At the r2SCAN+rVV10 level, K6InP3 (space group P1) shows an energy above the convex hull of 0.0 meV/atom, an atomisation energy per atom of 2.37 eV/atom and a volumetric mass density of 2.30 g/cc. At the r²SCAN level, LaZnGa4 (space group P6/mmm) shows a perceptual lightness L* of 86, a redness (a*) of 0.00, a colour coordinate b* of 4 and a C*ab of 4. According to r²SCAN, O6 Sn1 Sr2 Zr1 (space group Fm-3m) has a bandgap pressure coefficient αP of 61.6 meV/GPa, a calculated dE_g/d ln V of -10.3 eV, a calculated aV (lowest direct gap) of -10.3 eV and a bulk modulus of elasticity of 168 GPa. According to r²SCAN, Ba2 Bi3 O9 Rb1 (space group P-3m1) has a shortest Bi–O bond length of 2.15 Å, a shortest Ba–O bond length of 2.96 Å and a shortest Rb–O bond length of 3.05 Å. At the r²SCAN level, BaRh2GeP (space group I4mm) (remark: metallic, and in good metals electrons carry most of the heat) shows an electronic contribution to the thermal conductivity (WF law, PBEsol, 300 K) of 21 W/(m K), a K/G of 1.80, a longitudinal elastic wave velocity (vl) of 4.55 km/s, a S-wave velocity VS of 2.57 km/s, a mean sound velocity vm of 2.86 km/s, a θD of 309 K and a minimum lattice thermal conductivity κ_min of 0.71 W/(m K). According to r²SCAN, Sr2ZnIrO6 (space group P-1) has a shortest Ir–O bond length of 1.93 Å, a shortest Zn–O bond length of 2.05 Å and a shortest Sr–O bond length of 2.54 Å. According to r²SCAN, In7 Pt4 Y3 (space group C2/m) has an interband contribution to ε2 at 0.5 eV of 82, an interband contribution to ε2 at 0.75 eV of 68, an interband contribution to ε2 at 1 eV of 48, an interband contribution to ε2 at 1.25 eV of 33, an interband contribution to ε2 at 1.5 eV of 28 and an interband contribution to ε2 at 2 eV of 18. At the r2SCAN+rVV10 level, Bi1 Ge1 Rb1 S4 (space group P2_1/c) shows an electron effective mass m* of 0.61 m0. At the r2SCAN+U level, Bi2 Fe1 O6 Zn1 (space group R3) shows a magnetic moment of 0.00 Bohr magnetons per atom. At the r2SCAN+U level, Fe1 O7 P2 (space group C2/m) shows a Fe-site Vzz of -1.52 ×10²¹ V/m² and a ηQ(Fe) of 0.45. At the r²SCAN level, Au2 Bi1 Pd5 (space group I4/mmm) shows an unscreened Drude plasma frequency ħω_p of 4.20 eV, a lowest principal unscreened plasma frequency of 4.05 eV, a plasmonic quality factor −ε1/ε2 at 633 nm of 0.38, a solar absorptance of an opaque sample of 35 %, a luminous transmittance of a 10 nm thick film of 22 % and a spectral extent of optical hyperbolicity of 0.00 eV. At the HSE06 level, Eu1 Na2 Sb2 Zn1 (space group Pmc2_1) shows a calculated band-gap energy of 0.26 eV. At the r²SCAN level, Au3 Rb2 Tl1 (space group Pmma) shows an elastic constant C11 of 53.1 GPa, an elastic constant C12 of 17.9 GPa, an elastic constant C13 of 24.3 GPa, an elastic constant C22 of 49.0 GPa, an elastic constant C23 of 27.4 GPa and an elastic constant C33 of 44.0 GPa. At the r2SCAN+rVV10 level, As1 La4 N1 P2 (space group Cmcm) shows a splitting of the top two valence bands of 0.11 eV. According to r2SCAN+U shifted to the HSE06 gap, Cr1 Gd2 O7 Sb1 (space group Imma) has a threshold energy for direct absorption of 1 per micrometer of 4.44 eV, a calculated onset–gap separation (E_onset − E_gap) of 1.10 eV, a threshold energy for direct absorption of 10 per micrometer of 5.53 eV, a direct absorption coefficient at 589 nm of 0.00 per μm and a limiting efficiency of a 0.5-micrometre-thick solar cell based on the direct absorption spectrum of 0.0 %. According to r²SCAN, O8 S2 Sn1 (space group P2_1/c) has an elastic constant C44 of 8.6 GPa, an elastic constant C55 of 34.4 GPa, an elastic constant C66 of 37.1 GPa, an elastic constant C15 of -6.0 GPa, an elastic constant C25 of 3.4 GPa and an elastic constant C35 of -5.7 GPa. At the r²SCAN level, Ca3 Pt7 Zn2 (space group R-3m) shows a perceptual lightness L* of 81, a redness (a*) of 1, a colour coordinate b* of 2 and a C*ab of 2. According to r²SCAN, Cs1 F6 Hg1 Sc1 (space group P312) has a me* (∥ ab) of 0.87 m0 and an electron effective mass me* along the c direction of 1.5 m0. At the r2SCAN shifted to the HSE06 gap level, SmYNCl3 (space group C2/m) (remark: 4f levels left out) shows a threshold energy for direct absorption of 1 per micrometer of 3.87 eV, a calculated onset–gap separation (E_onset − E_gap) of 0.81 eV, a threshold energy for direct absorption of 10 per micrometer of 4.56 eV, a direct absorption coefficient at 589 nm of 0.00 per μm and a limiting efficiency of a 0.5-micrometre-thick solar cell based on the direct absorption spectrum of 0.1 %. At the r²SCAN level, Mo2 Ni1 Rh1 (space group Pmmn) shows a density of states at the Fermi energy of 0.62 per eV per atom. At the r²SCAN level, Ba1 La1 Pd4 (space group F-43m) shows a perceptual lightness L* of 77, a redness (a*) of -4, a colour coordinate b* of 4 and a C*ab of 6. At the r²SCAN level, bcc V shows a density of states at the Fermi energy of 1.67 per eV per atom. At the r²SCAN level, Ba1 Ge1 N2 (space group I-42d) shows an energy above the convex hull of 60 meV/atom, an atomisation energy per atom of 4.50 eV/atom and a volumetric mass density of 6.26 g/cc. At the r²SCAN level, ordered YGa0.2Al0.8 (space group P4/mmm) shows a V/N of 23.2 Å3/atom. According to HSE06, TiP2S6 (space group Fdd2) has a calculated Eg^dir of 2.36 eV and a calculated band-gap energy (incl. SOC) of 2.32 eV. At the r2SCAN+rVV10 level, Au1 Bi1 Sn1 Te3 (space group P2_1/m) shows a shortest Au–Te bond length of 2.77 Å, a shortest Bi–Te bond length of 3.02 Å and a shortest Au–Sn bond length of 3.10 Å. According to r²SCAN, Al4 Ir1 Ni2 Pd1 (space group R-3m) has a shortest Ni–Al bond length of 2.50 Å, a shortest Ir–Al bond length of 2.55 Å and a shortest Pd–Al bond length of 2.56 Å. According to r²SCAN, Ag1 Au1 Ge2 La1 (space group I-4m2) has a La-site Vzz of 1.81 ×10²¹ V/m², a ηQ(La) of 0.00, a La quadrupolar coupling magnitude of 9.01 MHz, a highest ν_NQR(La) of 1.93 MHz, an Ag-site Vzz of -3.38 ×10²¹ V/m² and a ηQ(Ag) of 0.00. At the r2SCAN+rVV10 level, C5H4CaN2O5 (space group P2_1/c) shows a 1s orbital population per H atom (occupied states) of 0.5 and an occupied H 1s band centre relative to the VBM of -7.78 eV. At the r²SCAN level, LaNiPt2Al4 (space group R-3m) shows a volume-normalized absorption cross section of a small nanosphere in water (400–700 nm) of 22 μm²/μm³ and a volume-normalized absorption cross section of a small nanosphere in water (700–1350 nm) of 6.5 μm²/μm³. At the r²SCAN level, Ge1 La4 Ni1 (space group C2/c) shows a Ni-site Vzz of 10.4 ×10²¹ V/m², a ηQ(Ni) of 0.65, a Ni quadrupolar coupling magnitude of 40.6 MHz, a highest ν_NQR(Ni) of 21.7 MHz, a Ge-site Vzz of 6.28 ×10²¹ V/m² and a ηQ(Ge) of 0.19. At the r²SCAN level, Bi2 Cu1 O4 (space group I4cm) shows an energy above the convex hull of 88 meV/atom, an atomisation energy per atom of 3.91 eV/atom, a volumetric mass density of 8.35 g/cc and a heat of formation with spin-orbit effects included of -0.962 eV/atom. In the lab, Bi2 Cu1 O4 (P4/ncc) shows a density of 8.56 g/cm³.